Calculated properties

transition-state theory on optB88-vdW//r²SCAN+rVV10 predicts that the reaction O-[C3H9Si]* + TaCl5 → O-TaCl4* + [C3H9Si]Cl at a full inhibitor layer of (dimethylamino)trimethylsilane (bound by SiMe3(NMe2) + H* → SiC3H9* + C2H7N; 2.8 per nm²) on amorphous SiO$_{2}$ film surface with an areal OH density of 4.1/nm² (lateral cell area 1.45 nm², under 10 Pa of gas) (remark: not checked against measurements; an unconfirmed saddle; one patch of a glass that a learned potential made; the slab has a lower form; with estimated vibrations) has a Arrhenius activation energy of the reaction from the adsorbed state (400 °C) of 1.55 eV, a log10 of the rate constant of the reaction from the adsorbed state in s⁻¹ (400 °C) of 2.8, a log10 of the reverse rate constant in s⁻¹ (400 °C) of 4.5 and a log10 of the reaction probability per collision (400 °C) of -9.5.